DFT results

Q: What does HSE06 give for a Si dangling bond (backed by one Ge, one O and one Si) with added CH3 near the interface of HfO2/SiO2 on Si0.75Ge0.25(001) strained to Si (0.6 Å into the Si0.75Ge0.25 from interface 1, the upper (001) face of Si0.75Ge0.25 against SiO2) (remark: one site in one model; the site was built around H, so may be tight; a lower structure may be missing; not checked against measurements)?
A: The passivation reaction energy (negative if exothermic) exchanging atoms with graphite and H2 molecules (Fermi level at mid-gap of Si0.75Ge0.25) is -1.58 eV and the passivation reaction energy (negative if exothermic) from CH4, releasing 1/2 H2 (Fermi level at mid-gap of Si0.75Ge0.25) is -0.21 eV.

Q: What does HSE06 give for an O dangling bond (backed by one Si) with added CH3 near the interface of SiO2 on Si(001) (4.0 Å into the a-SiO₂ from interface 1) (remark: one site in one model; the site was built around H, so may be tight; a lower structure may be missing; not checked against measurements)?
A: The passivation reaction energy (negative if exothermic) exchanging atoms with graphite and H2 molecules (Fermi level at mid-gap of Si) is -1.44 eV and the reaction energy for passivation by CH₄ with release of 1/2 H₂ (E_F at Si mid-gap, negative = exothermic) is -0.07 eV.